First-principles data

copper (#225), Sb solute atom at the (111) surface, 12.4 Å terraces separated by type-A steps on unreconstructed (557), with one Sb atom adsorbed in a threefold hcp terrace hollow for every 7.6 Å of step | PBEsol | perpendicular distance d⊥ above the bulk-terminated terrace: 1.95 Å | closest Sb-Cu contact: 2.50 Å
aluminum (#225), H adatom on the (111) surface, H adsorbed mid-terrace on unreconstructed vicinal (332), coordinated to 1 terrace Al, close-packed B-type steps (triangular microfacet), terrace width 13.1 Å, one H per 8.5 Å of step | PBEsol | perpendicular distance d⊥ above the bulk-terminated terrace: 1.93 Å | closest H-Al contact: 1.63 Å
molybdenum (#229), Au solute atom at the (110) surface, surface: vicinal (5 4 -1), unreconstructed, step direction: [1-11], terrace width: 11.5 Å, line density: 1 Au per 8.1 Å of step, site: terrace center, top layer, substituting Mo | PBEsol | perpendicular distance d⊥ above the bulk-terminated terrace: 0.15 Å | closest Au-Mo contact: 2.81 Å